Computed values

Ga2GeS in R-3m was studied in r²SCAN, where its lowest optical phonon frequency at Γ (imaginary shown as negative) equals 57.59 cm-1.
MgTiZnGa in Pmmm was studied in GGA-PBEsol, where its compression modulus equals 94 GPa.
Within r²SCAN+SOC, ordered K0.5Na0.5CdBi in P4mm (in the KNaMg2Bi2 lattice) is found to have a mean density of states in a window of roughly ±0.2 eV centred on E_F of 0.078 states/eV per atom.
ordered TiSnTe0.5S1.5Se2 in P1 was studied in TASK, where its calculated E_g equals 0.96 eV.
Within GGA-PBEsol, Nb3Au2 in I4/mmm (+3% strain along [100], no Poisson relaxation) (remark: without LO-TO splitting) is found to have a highest optical phonon frequency at Γ of 238 cm-1.
Within optB88-vdW, W2Sn2Te5Se3 in Pm is found to have a formation energy of -0.08 eV per atom.
BaCuGe3 in I4mm was studied in rev-vdW-DF2, where its lowest optical phonon frequency at Γ (imaginary shown as negative) equals 89.84 cm-1.
Within GGA-PBEsol, ordered KAl0.5Ga0.5S2 in C2 is found to have a V/N of 26.3 Å³ per atom.
Within MACE-MPA-0 (machine-learned potential), Cd2SnPbGe2P2As2 in P1 ((100) biaxial strain, ε_∥ = +1.6%, ε_⊥ = 0) is found to have a strain energy per atom of 3.601 meV/atom and a mean in-plane stress (negative in compression) of 1.371 GPa.
Within rVV10, Lu2CCl2 in R-3m (at 1.5 gigapascals) is found to have a lowest optical phonon frequency at Γ (imaginary shown as negative) of 90.14 cm-1.
NaLuS2 in R-3m (biaxial ε_∥ = +3%, (0001) plane) was studied in r²SCAN, where its ε(0) equals 13.4.
rhombohedral BaTiO3 (biaxial ε_∥ = +1.6%, (0001) plane) was studied in HSE, where its calculated direct band gap equals 4.493 eV. In the lab, unstrained BaTiO3 (tetragonal, P4mm) shows a smallest direct gap of 3.13 eV (single crystal, 298 K, from k^2 extrapolation, optical absorption edge).
Ti3Fe2Zn in P4/mmm (at 2.5 gigapascals) was studied in HSE, where its V/N equals 13.3 Å³ per atom.
PdAuCuIn in P-1 was studied in PET-MAD-S 1.6 (machine-learned potential), where its V/N equals 16.0 Å³ per atom.
CuIn in P63/mmc (-3% uniaxial strain parallel to [1-100]) was studied in r²SCAN (remark: doubtful: the k-mesh, or the interpolation on it, may be too coarse), where its cell parameter along the c axis equals 4.938 Å and its smallest first-neighbour distance of copper equals 2.469 Å.
Within r²SCAN, MnNbVO6 in P1 is found to have a maximum spin magnetic moment on a single atom of 4.359 μ_B.
Fe2RuAl3 in P4/mmm was studied in MGGAC, where its mean density of states in a window of roughly ±0.2 eV centred on E_F equals 0.614 states/eV per atom, its spin polarisation near the Fermi level equals -43.34 % and its maximum spin magnetic moment on a single atom equals 1.997 μ_B.
Within r²SCAN, L12 Fe3Pt (biaxial ε_∥ = +3%, (111) plane) is found to have a magnetic moment per atom of 2.35 μB per atom. In the lab, unstrained Fe3Pt (Cu3Au (L1_2) type, ordered, Pm-3m) shows a saturation moment per atom of 2.2 μB (extrapolated to 0 K, magnetization).
Within HSE12s, Ta2NbAsB2 in Amm2 (in the Ta2NbAsP2 lattice) is found to have a calculated E_g of 0.00 eV.
Within PBEsol+U, HgZn2S2Te in P3m1 is found to have a calculated E_g of 0.00 eV.
Zr3CuAu2Ga3Sn3 in P-1 ((010) biaxial strain, ε_∥ = -3%, ε_⊥ = 0) was studied in PET-MAD-S 1.6 (machine-learned potential), where its strain energy per atom equals 27.12 meV/atom and its mean in-plane stress (negative in compression) equals -8.410 GPa.
Within optB86b-vdW, Ta2WMo in Fm-3m is found to have a formation energy of -0.14 eV per atom.
Within HSE, Ag2CdGeS4 in I-4 (biaxial ε_∥ = +2.25%, (001) plane) is found to have a V/N of 23.6 Å³ per atom.
PbCdSn2Se4 in C2/m was studied in GGA-PBEsol, where its calculated direct band gap equals 0.378 eV.
Within PBEsol+D3(BJ), CdInAlSe3Te in P1 (remark: doubtful: it includes the strain energy of another functional's geometry) is found to have a formation energy of -0.49 eV per atom.
CsBaCO3F in P-6m2 (in the CsSrCO3F lattice) was studied in r²SCAN+D3(BJ), where its calculated E_g equals 5.02 eV.
Within r²SCAN, NiCu2 in Cmcm is found to have a formation energy of 0.05 eV per atom.
Within MS1, Zr7Cr in Cmmm is found to have a V/N of 21.7 Å³ per atom.
Ba2Ca2SbTe2Cl in I4/mmm was studied in PET-MAD-S 1.6 (machine-learned potential) (remark: doubtful: the cell and its end members may not have kept one structure), where its mixing enthalpy with respect to I4/mmm Ba4SbTe2Cl and I4/mmm Ca4SbTe2Cl equals 47.44 meV/atom.
Within GGA-PBEsol, EuAgSeF in P4/nmm (+2% uniaxial strain parallel to [110]) is found to have a lowest optical phonon frequency at Γ (imaginary shown as negative) of 48.02 cm-1.
KRbAuBr3Cl in Pm was studied in PET-MAD-S 1.6 (machine-learned potential), where its arithmetic mean of the Voigt and Reuss shear moduli equals 7.57 GPa, its VRH-averaged elastic modulus E equals 18.97 GPa, its frequency of the highest optical mode at Γ in the computed cell equals 230.1 cm-1, its mixing enthalpy with respect to Amm2 Rb2AuBr3Cl and Amm2 K2AuBr3Cl equals 0.881 meV/atom, its Poisson's ratio (Voigt–Reuss–Hill average) equals 0.254 and its polycrystalline longitudinal sound velocity equals 2.364 km s⁻¹.
ordered MgSiP0.5Sb1.5 in C2 was studied in DFT-LDA, where its directionally averaged hole effective mass (harmonic mean) equals 0.199 m_e.